DFT results

Calculations on Mn2VLa (space group P4/nmm) with DFT-r2SCAN (remark: the magnetic order is undecided) yield a net magnetic moment μ of 0.18 Bohr magnetons per atom.
With DFT-HSE06, we obtain for TlRbI4 (space group Pnna) a net magnetic moment μ of 0.00 Bohr magnetons per atom.